monoclinic (P21/c) ZrO2 with uncompensated vacancies on 3.12% of the O sites (clamped to the polar phase's (111) plane at 0% biaxial strain, in its own lowest orientation, Zr32O62 cell) was studied in r2SCAN+rVV10 (remark: the monoclinic phase is strongly distorted), where its mean Bader charge on Zr atoms equals 2.62 e.

Pca2₁ ZrO2 with 6.25% La on cation sites, compensated by vacancies on 1.56% of O sites ((111) film, εxx = εyy = +1%, single SQS cell (Zr30La2O63)) was studied in r2SCAN+rVV10, where its mean Bader charge on Zr atoms equals 2.69 e.